Calculated properties

formula; symmetry; system; functional; remark; smallest-magnitude ¹¹B A-tensor principal component [MHz]; boron-11 HFC principal value (second largest in magnitude) [MHz]; largest-magnitude principal value of the ¹¹B hyperfine tensor [MHz]; core-polarization correction to the ¹¹B Fermi-contact hyperfine coupling [MHz]
B1 N1; F-43m; substitutional carbon impurity at the nitrogen site complexed with a nitrogen monovacancy (C(N)–V(N)), charge +1, spin 1/2, about Cs symmetry, nucleus: B with 3 N at 1.57 Å and 1 C at 1.62 Å, 5.28 Å from the atom with the most spin; HSE06 hybrid DFT; in a test radical the isotropic part was over 25% off the all-electron value; 9.88; 10.0; 15.3; -1.42